Simulation summary

According to transition-state theory on optB88-vdW//r2SCAN+rVV10 (no better than guessing on published processes), the initial uptake of tetrakis(dimethylamido)hafnium after the inhibitor trimethoxy(phenyl)silane (100 Pa; a full layer wherever it stays) on bare W(110) versus amorphous Si₃N₄ with surface densities of 4.3 nm⁻² NH₂ and 4.3 nm⁻² NH (at 10 Pa precursor) (remark: r2SCAN+rVV10 missed its lab check on sticking probabilities; first steps on ideal surfaces, not a film's selectivity; one patch of a glass that a learned potential made; the slab has a lower form; this approach missed its lab check on selectivity; uptake on W(110) may be too high) has a lg of the substrate-to-substrate uptake rate ratio, W(110) divided by Si₃N₄, T = 150 °C of -5.8, a lg of the substrate-to-substrate uptake rate ratio, W(110) divided by Si₃N₄, T = 250 °C of -5.1 and a lg of the substrate-to-substrate uptake rate ratio, W(110) divided by Si₃N₄, T = 350 °C of -4.3.